Computed values

Calculations on CHf₂N (space group C2/m) with r2SCAN yield a density of states within about 0.2 eV of the Fermi level of 0.212 states/eV per atom.
Calculations on AlCdCoRu (space group P4mm) with revPBE yield a density of states within about 0.2 eV of the Fermi level of 1.004 states/eV per atom, a mean Fermi velocity of 2.894 10⁵ m/s, a spin polarisation near the Fermi level of -47.92 % and a largest spin moment on one atom of 0.915 μB.